* Pm-3m AuZn(110) on I-42d AgInTe2(110): r²SCAN+rVV10 shortest nearest-neighbor distance across the interface 2.64 Å, potential step due to the interface dipole 0.185 eV